Calculated properties

r2SCAN+D3(BJ) run on C₃Sn₂ [Imma, No. 74] (remark: doubtful: the k-mesh, or the interpolation on it, may be too coarse) finished: electronic density of states near the Fermi level (within about 0.2 eV) = 0.327 states/eV per atom